Crystal & Symmetry & Functional & B0 [GPa] & measured \\
\hline
GaSnO2 & R-3m & PBEsol & 139 & - \\
CdO & P63/m & PBEsol & 81 & CdO (monteponite, Fm-3m): bulk modulus 148 GPa (298 K, isothermal, K' fixed at 4) \\